Calculated properties

SevenNet-0 (machine-learned potential) predicts that Ba2InAsO6 (Fm-3m, No. 225) has a bulk modulus B of 129 GPa.

SOGGA11 predicts that TiSi2C3 (P6_3mc, No. 186) has a bulk modulus B of 202 GPa.

HSE06 hybrid DFT gives SrCa3S4 (P4/mmm) a bulk modulus B of 57 GPa.

DFT (PBEsol) gives Ga3AlSb3As (Cm, No. 8) a bulk modulus B of 56 GPa.

PET-OMat-S (machine-learned potential) gives Rb2AuBr (P4/mmm, No. 123) a bulk modulus B of 13 GPa.

SevenNet-0 (machine-learned potential) predicts that HfPt2 (Cmcm, No. 63) has a bulk modulus B of 186 GPa.

In the lab, Pd (Fm-3m) shows a bulk modulus of 176 GPa (polycrystal). DFT (PBEsol) predicts that Pd (R-3m, No. 166) has a bulk modulus B of 204 GPa.

MACE-MPA-0+D3(BJ) (machine-learned potential) predicts that K2GaInO4 (P2/m, No. 10) has a bulk modulus B of 102 GPa.